First-principles data

With rev-vdW-DF2, we obtain for the band of the Si-N stretch of NH2 bonded to Si (mixed with the motion of the slab's own bonds; one mode per cell) at the reacting site before the step N-H* + SiMe3(NMe2) → N-SiMe3* + HNMe2 on Si(100)-(2×1), with one NH2 and one H on each dimer, and every NH2 on the same side of the row (1.2 nm² cell) (remark: not checked against measurements) an out-of-plane IR intensity per cell of 9.1 km/mol.
Calculations on the reaction CHCHCHO* → CHCHCO* + H* on Cu(111) with RPBE//rev-vdW-DF2 yield an activation energy from the adsorbed reactant of 0.96 eV.
With optB88-vdW//rev-vdW-DF2, we obtain for loss of a C atom from CCHCCHC* to the Rh(111) surface, leaving CHCCHC* + C* (remark: the same calculation in rev-vdW-DF2 missed its lab check) an activation energy from the adsorbed reactant of 1.19 eV.
With HSE06 on r2SCAN+rVV10 geometries, we obtain for layered hexagonal (held flat) GaN with Sc on 41.7% of the cation sites (clamped to the wurtzite phase's (0001) plane at +3% biaxial strain, one quasi-random Ga28Sc20N48 cell) (remark: this method missed its lab check) a calculated bandgap energy (counting any defect levels) of 2.9 eV.